Measurements on TiO2 (rutile, P42/mnm) find an electron affinity of 4 eV (single crystal, derived from Au barrier height, assuming effective mass 9 m0, Au Schottky barrier).
Q: What does PW91 give for a (110)-oriented surface of rutile TiO2 (No. 136) (6.5 Å thick)?
A: The E_vac − E_CBM is 5.08 eV.

Q: What does rVV10 give for a nanosheet of PbBr2 (No. 186) (N = 3 layers) (remark: doubtful)?
A: The E_vac − E_CBM is 4.55 eV.

Q: What does SCAN give for a (11-20)-oriented surface of NaBeAs (No. 194) (9.6 Å thick)?
A: The E_vac − E_CBM is 2.84 eV.

Measurements on SiO2 (phase not stated) find an electron affinity of 0.9 eV.
Task: estimate the r2SCAN meta-GGA result for a (100)-oriented surface of cristobalite SiO2 (No. 92) (10.1 Å thick).
Answer: E_vac − E_CBM 3.99 eV

Q: What does DFT-LDA give for a sheet of Ga2TeSe (R3m) (2 layers) (remark: doubtful)?
A: The E_vac − E_CBM is 4.07 eV.

Q: What does revPBE+D3 give for a (0001) surface slab of MgSnO3 (approx. thickness 10 Å, Zn instead of the outermost Mg)?
A: The E_vac − E_CBM is 4.17 eV.

Q: What does r2SCAN meta-GGA give for a (100)-oriented surface of GeSi3 (No. 31) (H-terminated 3.9 Å slab)?
A: The E_vac − E_CBM is 2.53 eV.

Q: What does DFT (PBEsol) give for a (010)-oriented surface of HfZrO4 (No. 11) (7.2 Å thick)?
A: The E_vac − E_CBM is 2.44 eV.

Q: What does DFT-LDA give for a nanosheet of Ga2SSe (remark: doubtful)?
A: The E_vac − E_CBM is 4.53 eV.

Task: estimate the HSE06 hybrid DFT result for a nanosheet of Mg2SiSe6S (No. 146) (layer count 1) (remark: doubtful).
Answer: E_vac − E_CBM 4.57 eV

Task: estimate the optB86b-vdW result for a nanosheet of Si4H (Cl substituted for the outermost H atoms).
Answer: E_vac − E_CBM 4.96 eV

Task: estimate the r2SCAN meta-GGA result for a (010)-oriented surface of In4O3Te3 (No. 8) (8.3 Å thick).
Answer: E_vac − E_CBM 4.53 eV

Task: estimate the RPBE result for the (100) surface of rutile GeO2 (P42/mnm) (11.2 Å film).
Answer: E_vac − E_CBM 6.56 eV

Q: What does HSE06@PBE give for a nanosheet of InGaSe2 (No. 160) (N = 2 layers) (remark: doubtful)?
A: The E_vac − E_CBM is 4.44 eV.

As measured, AlAs (zincblende, F-43m) has an electron affinity of 3.5 eV (298 K).
Task: estimate the SCAN result for a (110)-oriented surface of AlAs (10.1 Å thick).
Answer: E_vac − E_CBM 4.51 eV

Task: estimate the MS2 result for a (010)-oriented surface of InGa3P4 (No. 8) (9.8 Å thick).
Answer: E_vac − E_CBM 4.33 eV